BaTiO3 in the perovskite structure with 2 Sr and 2 Hf substituting for Ba and Ti, respectively, per 8 f.u. (single quasirandom atomic arrangement, relaxed to σij = 0) was studied in r²SCAN+rVV10 (remark: not checked against measurements), where its total energy relative to the perovskite end members (0.75 BaTiO3 + 0.25 SrHfO3) equals 1.3 meV per formula unit.